DFT results

rhombohedral ordered GaP<sub>0.5</sub>Sb<sub>0.5</sub> in R3m, -3.6% (11-20) biaxial strain by PET-MAD-S 1.6 (machine-learned potential) => atomic volume 23 Å^3/atom